Q: What does r2SCAN give for CoFeB2 in I-4m2?
A: The fraction of the positive contribution to thermal expansion canceled by modes with negative Grüneisen parameters at 300 K (r2SCAN) is 0.00 % and the r2SCAN full-QHA average linear CTE at 300 K is 7.7 10⁻⁶/K.

Task: estimate the r2SCAN result for beta-manganese selenide.
Answer: fraction of the positive contribution to thermal expansion canceled by modes with negative Grüneisen parameters at 300 K (r2SCAN) 68 % and r2SCAN full-QHA average linear CTE at 300 K 3.1 10⁻⁶/K

Task: estimate the r2SCAN result for Fe4EuP12 in Im-3.
Answer: fraction of the positive contribution to thermal expansion canceled by modes with negative Grüneisen parameters at 300 K (r2SCAN) 0.00 % and r2SCAN full-QHA average linear CTE at 300 K 7.6 10⁻⁶/K

Task: estimate the r2SCAN result for hafnium germanate (HfGeO4) in I4_1/amd.
Answer: fraction of the positive contribution to thermal expansion canceled by modes with negative Grüneisen parameters at 300 K (r2SCAN) 20 % and r2SCAN full-QHA average linear CTE at 300 K 2.8 10⁻⁶/K